Computed values

HSE06 hybrid DFT run on wurtzite AlN [P63mc], Mg on Al's site next to a vacancy of Al, charge 0, spin 1, about Cs symmetry, nucleus: N with 3 Al at 1.88 to 1.90 Å, 3.56 Å from the atom with the most spin, mean of 2 alike (remark: the ground state is unsure; may be spin-contaminated) finished: isotropic part of the nitrogen-14 hyperfine tensor = 12.9 MHz, nitrogen-14 anisotropic hyperfine parameter (A∥ − a)/2 = 18.9 MHz, ¹⁴N NQCC = 5.82 MHz, electric field gradient asymmetry parameter = 0.02, site spin magnetisation (Voronoi-cell integration) = 0.848 electrons, PAW-sphere s spin population of the atom = 0.020 electrons
HSE06 hybrid DFT run on wurtzite GaN [P63mc], As on N's site next to P on N's site, charge +1, spin 1/2, about C1 symmetry, nucleus: N with 4 Ga at 1.92 to 1.97 Å, 3.32 Å from the atom with the most spin finished: isotropic part of the nitrogen-14 hyperfine tensor = 10.6 MHz, nitrogen-14 anisotropic hyperfine parameter (A∥ − a)/2 = 3.28 MHz, ¹⁴N NQCC = 0.32 MHz, electric field gradient asymmetry parameter = 0.27, site spin magnetisation (Voronoi-cell integration) = 0.064 electrons, PAW-sphere s spin population of the atom = 0.004 electrons